{"compound": "short-circuited TiN(111)/ZrO2(001)/TiN(111) capacitor with a polar Pca2_1 film and Ti-terminated electrodes", "system": "8 cation planes thick, rock-salt TiN strained to fit the film, abrupt single-domain model, polarization counted from cubic fluorite, with 1 O removed for each outermost cation at its top interface, polarized toward the top interface", "method": "LDA on r2SCAN+rVV10 geometries", "remark": "not checked against measurements; a band edge is near the Fermi level in r2SCAN+rVV10, so carriers may spill into the film; the film became distorted at an interface", "E⊥ in the film (normal to the film plane, negative if opposing P) [MV/cm]": -3.1}
{"compound": "short-circuited IrO2(100)/Hf0.5Zr0.5O2(001)/IrO2(100) capacitor with a polar Pca2_1 film and O-terminated electrodes", "system": "8 cation planes thick, ordered alloy, rutile IrO2 strained to fit the film, abrupt single-domain model, polarization counted from cubic fluorite, with 1/2 O added and 1/2 H added for each outermost cation at its top interface, polarized away from the top interface", "method": "r2SCAN+rVV10", "remark": "not checked against measurements", "E⊥ in the film (normal to the film plane, negative if opposing P) [MV/cm]": -12.2}